Calculated properties

We ran PBE on ordered GaP0.5Sb0.5 (P-4m2) and found that its atomic volume is 25 Å³ per atom.
When Fe5Ni (P-6m2) is calculated with MACE-MPA-0 (machine-learned potential) (remark: not the ground state; without LO-TO splitting), the top zone-centre optical mode is 204 1/cm.
When NbCr2Si6 (C222) (+2% biaxial strain in the (001) plane, other dimensions held) is calculated with PBE, the density of states within about 0.2 eV of the Fermi energy is 0.447 states/eV per atom, the strain energy Es is 12.70 meV per atom and the direction-averaged in-plane stress σip (positive for tension) is 7.689 GPa.
We ran PBEsol on Li4InGe (P-6m2) and found that its density of states within about 0.2 eV of the Fermi energy is 0.321 states/eV per atom.